crystal	system	functional	remark	result
hydroxylated α-Al2O3(0001) substrate with 5.1 × 10¹⁴ terminal and 5.1 × 10¹⁴ bridging OH groups per cm²	-	r2SCAN ΔSCF on r2SCAN+rVV10 geometries	-	O 1s core-level binding energy of an interior atom about 6 Å below the surface (relative to vacuum, calibrated against one experimental peak) 536.52 eV
OH-terminated m-HfO2(001) (7.6 bridging OH nm⁻²)	surface O atom (bonded to H and 2 Hf; donating an H bond to O; 0.7 Å below the surface's top heavy atom; one of 4 alike)	r2SCAN ΔSCF on r2SCAN+rVV10 geometries	its lab check passed, but had no case like this	vacuum-referenced O 1s core-level binding energy calibrated against one experimental peak 536.60 eV; O 1s core-level shift with respect to the substrate line 1.29 eV; initial-state component of the O 1s binding energy shift with respect to the substrate line 0.37 eV; ΔBE_final(O 1s) vs. substrate peak 0.92 eV
α-cristobalite SiO2(101) with 4.9 single silanols per nm²	surface O atom (bonded to H and Si, and to Ga of the adsorbate; level with the adsorbate-free surface's top heavy atom) beside the adsorbed product of the step Ga-O-H* + HfCl4 → Ga-O-HfCl3* + HCl (earlier: GaMe3 binds at O-H and loses Me as CH4, then H2O replaces the grafted group's Me with OH, releasing CH4 (twice)), coverage 0.61 per nm²	r2SCAN ΔSCF on r2SCAN+rVV10 geometries	its lab check passed, but had no case like this; the product may have lower forms	O 1s XPS binding energy referred to the vacuum level of the surface before adsorption and calibrated to a single measured peak 539.93 eV; O 1s core-level shift with respect to the substrate line 1.96 eV; initial-state component of the O 1s binding energy shift with respect to the substrate line 1.76 eV; ΔBE_final(O 1s) vs. substrate peak 0.20 eV